DFT results

| formula | space group | method | theoretical density [g/cm³] | mean NN distance [Å] | lattice constant a [Å] | lattice parameter b [Å] | lattice parameter c [Å] | conventional unit cell angle β [°] |
|---|---|---|---|---|---|---|---|---|
| ordered Ba$_{0.5}$Ca$_{0.5}$AuAs$_{0.25}$P$_{0.75}$ | Cm | DFT (r2SCAN) | 7.700 | 2.758 | 18.61 | 4.379 | 7.594 | 114.1 |